Simulation summary

Q: What does HSE06 give for the (100) facet of SnSiGe₂ [C2/m] (20.5 Å layer with hydrogen surface passivation)?
A: The computed smallest direct gap is 0.677 eV.

Q: What does PET-OMat-S (machine-learned potential) give for Zr on the Hf site in hafnium titanium silicide HfTiSi₄ [Amm2] (substitution level 1/9)?
A: The substitution energy is -0.28 eV.

Task: estimate the GGA-PBEsol result for a neutral Pb-on-Ge antisite defect (site 4 of 5) in lead germanide PbGe₇ [Pmm2] (periodic cell with 32 atoms).
Answer: density of states within about 0.4 eV of the Fermi level 0.119 states/eV per atom

Task: estimate the PET-OMAD-S (machine-learned potential) result for GeSi3C3Sn [P3m1].
Answer: shear modulus (Hill average) 71.21 GPa, Young's modulus (Hill average) 182.3 GPa, elastic constant C11 221.6 GPa, elastic constant C12 86.17 GPa, elastic constant C13 84.47 GPa and elastic constant C33 302.6 GPa